PBEsol gives Rh3Au (#221) a formation energy per atom of 0.19 eV per atom.